Computed values

Calculations on La₆Zn₂N (lanthanum zinc nitride) (space group P2₁/c) with r2SCAN yield a plasma frequency of 1.39 eV, an rms electron group velocity at E_F of 1.73 ×10⁵ m/s, a ρλ of 47.8 ×10⁻¹⁶ Ω m², a minimum unscreened plasma frequency of 1.21 eV, a Drude plasma energy (maximum over directions) of 1.58 eV and a product of resistivity and electron mean free path along the most favourable axis of 39.7 ×10⁻¹⁶ Ω m². Calculations on K₂ReH₉ (potassium rhenium hydride) (space group P6̄2m) with r2SCAN yield a 3p orbital population per K atom (occupied states) of 6.0, a band center ε_3p − E_VBM of occupied K states of -11.39 eV, a 5d orbital population per Re atom (occupied states) of 6.1, a band center ε_5d − E_VBM of occupied Re states of -1.24 eV, a 1s orbital population per H atom (occupied states) of 1.2 and a band center ε_1s − E_VBM of occupied H states of -1.24 eV. Calculations on Cu₂ZnO₃ (copper zinc oxide) (space group Pmmn) with r2SCAN+U yield an average atomic basin volume of copper from Bader analysis of 9.6 Å3, an average atomic basin volume of zinc from Bader analysis of 8.9 Å3 and an average atomic basin volume of oxygen from Bader analysis of 11.0 Å3. Calculations on SrSe2 (space group C2/c) with r2SCAN+rVV10 yield a bulk-to-shear modulus ratio of 2.17, a compressional wave velocity of 3.71 km/s, a shear-wave speed c_s of 1.98 km/s, an average speed of sound of 2.22 km/s, a Debye temperature T_D of 215 K and a κ_L,min of 0.45 W m-1 K-1.